DFT results

* 2D heterostructure WSSe/ZrSSe: r²SCAN+rVV10 with HSE06 band edges electron barrier from the lower sheet into the upper 1.58 eV